AuIn2 [Fm-3m]
functional: r2SCAN
density of states within about 0.2 eV of the Fermi energy: 0.335 states/eV per atom
average vF: 11.89 10⁵ m/s
isotropically averaged Drude plasma energy: 7.534 eV
ρ0λ averaged over transport directions: 11.18 10⁻¹⁶ Ω m²

ScGe [No. 63]
functional: PW91
density of states within about 0.2 eV of the Fermi energy: 0.508 states/eV per atom

CsCl-type SiRu [No. 221]
functional: AM05
density of states within about 0.2 eV of the Fermi energy: 0.142 states/eV per atom

Cu5Ca [No. 191], with the lattice vectors of YCu5
functional: PBEsol
density of states within about 0.2 eV of the Fermi energy: 0.430 states/eV per atom

auricupride (Cu3Au)
functional: PBEsol
density of states within about 0.2 eV of the Fermi energy: 0.281 states/eV per atom
GH: 57.15 GPa
Young's modulus (Voigt–Reuss–Hill average): 154.6 GPa
second-order elastic constant C11: 219.7 GPa
second-order elastic constant C12: 152.8 GPa
second-order elastic constant C44: 81.83 GPa
expt.: C11 = 190.7 GPa (fcc, single crystal, ordered), C12 = 138.3 GPa (single crystal), C44 = 66.3 GPa (single crystal); Cu3Au (fcc, Fm-3m): Young's modulus = 114.74 GPa (polycrystal)

ZnCNi3 [No. 221]
functional: PBEsol
density of states within about 0.2 eV of the Fermi energy: 0.817 states/eV per atom
GH: 66.97 GPa
Young's modulus (Voigt–Reuss–Hill average): 182.4 GPa
second-order elastic constant C11: 398.8 GPa
second-order elastic constant C12: 130.0 GPa
second-order elastic constant C44: 40.31 GPa

Heusler SnNi2Hf
functional: LDA
density of states within about 0.2 eV of the Fermi energy: 0.505 states/eV per atom
average vF: 4.160 10⁵ m/s

Ba2N [No. 166], under biaxial strain of -1.2% in the (0001) plane
functional: PBEsol
density of states within about 0.2 eV of the Fermi energy: 0.675 states/eV per atom
average vF: 2.811 10⁵ m/s
isotropically averaged Drude plasma energy: 2.320 eV
Drude ħω_p (ab-plane component): 2.737 eV
unscreened plasma frequency along c: 1.077 eV
ρ0λ averaged over transport directions: 26.99 10⁻¹⁶ Ω m²

Mo, 2.5 GPa
functional: r2SCAN
density of states within about 0.2 eV of the Fermi energy: 0.562 states/eV per atom
average vF: 8.324 10⁵ m/s

WMoCSi [Pmm2]
functional: vdW-DF2
density of states within about 0.2 eV of the Fermi energy: 0.519 states/eV per atom
average vF: 3.434 10⁵ m/s

CsCl-type PdCa
functional: PBEsol
density of states within about 0.2 eV of the Fermi energy: 0.400 states/eV per atom
GH: 21.08 GPa
Young's modulus (Voigt–Reuss–Hill average): 56.98 GPa
second-order elastic constant C11: 79.96 GPa
second-order elastic constant C12: 55.87 GPa
second-order elastic constant C44: 30.68 GPa

WHfN [No. 156]
functional: r2SCAN
density of states within about 0.2 eV of the Fermi energy: 0.303 states/eV per atom
average vF: 6.477 10⁵ m/s
GH: 134.6 GPa
Young's modulus (Voigt–Reuss–Hill average): 344.9 GPa
second-order elastic constant C11: 448.8 GPa
second-order elastic constant C12: 122.4 GPa